Simulation summary

With r2SCAN meta-GGA, we obtain for Ca4Cu3Al (Pmm2) (remark: metallic, and in good metals electrons carry most of the heat) a B/G ratio of 2.27, a longitudinal acoustic velocity of 4.35 km/s, a transverse wave speed cT of 2.29 km/s, an average acoustic velocity of 2.56 km/s, a T_Debye of 261 K and a theoretical minimum κL of 0.58 W m-1 K-1.